formula  space group  theory  mixing energy relative to K2Ag4S3 and Na2Ag4S3 in the C2/m structure [meV per atom]
K3NaAg8S6  Cm  DFT (PBEsol)  6.69
KNa3Ag8S6  Cm  DFT (r2SCAN)  4.78